Simulation summary

We ran DD-PBE0 on HSE06 geometries on the V_Mg–Ga_Mg complex in rock-salt magnesium monoxide (charge +2, spin 3/2, about C2v symmetry, nucleus: Mg with 6 O at 2.00 to 2.23 Å, 2.23 Å from the atom with the most spin, mean of 2 alike) and found that its ²⁵Mg quadrupolar coupling constant CQ is 6.55 MHz and its net spin within the atom's Voronoi cell is 0.009 electrons.
When the Mg_In–Mg_In complex in c-indium sesquioxide (charge -1, spin 1/2, on the In site with 6 O at a mean 2.18 Å and the In site with 6 O at a mean 2.19 Å, about C1 symmetry, nucleus: Mg with 6 O at 2.10 to 2.18 Å, part of the defect, 2.1 Å from the atom with the most spin) is calculated with DD-PBE0 on HSE06 geometries (remark: this charge is never the stable one; the sign means little, as η is near 1), the ²⁵Mg quadrupolar coupling constant CQ is 4.31 MHz.
We ran r²SCAN on HSE06 geometries on the Mg_Al–Ga_Al complex in sapphire (aluminium oxide) (charge 0, spin 1/2, about C1 symmetry, nucleus: Mg with 6 O at 1.94 to 2.07 Å, part of the defect, 2.02 Å from the atom with the most spin) and found that its ²⁵Mg quadrupolar coupling constant CQ is 4.20 MHz and its net spin within the atom's Voronoi cell is -0.002 electrons.
We ran PBEsol on HSE06 geometries on the Si_N–Mg_Si complex in beta-trisilicon tetranitride in P6₃/m (charge 0, spin 1/2, on the N site with 3 Si at a mean 1.73 Å, about Cs symmetry, nucleus: Mg with 3 N at 2.12 to 2.18 Å and 1 Si at 2.45 Å, part of the defect, 2.53 Å from the atom with the most spin) and found that its ²⁵Mg quadrupolar coupling constant CQ is -15.5 MHz and its net spin within the atom's Voronoi cell is 0.129 electrons.
We ran DD-PBE0 on HSE06 geometries on the Hᵢ–Mg_C complex in cubic diamond (carbon) (charge 0, spin 1/2, about Cs symmetry, nucleus: Mg with 1 H at 1.56 Å and 10 C at 1.80 to 2.49 Å, part of the defect, 1.8 Å from the atom with the most spin) (remark: the sign means little, as η is near 1) and found that its ²⁵Mg quadrupolar coupling constant CQ is -29.4 MHz.
We ran r²SCAN on HSE06 geometries on the Mg_Al–Be_Al complex in wurtzite aluminium nitride in P6₃mc (charge -1, spin 1/2, about Cs symmetry, nucleus: Mg with 4 N at 1.98 to 2.20 Å, part of the defect, 2.2 Å from the atom with the most spin) and found that its ²⁵Mg quadrupolar coupling constant CQ is 18.3 MHz and its net spin within the atom's Voronoi cell is 0.031 electrons.